Sr4Ti3GeO12 (P4/m, #83) by DFT-r2SCAN -> magnetization M 0.0 μB/atom
Sc3BiN (Cmcm, #63) by DFT-r2SCAN (remark: the magnetic order is undecided) -> magnetization M 0.1 μB/atom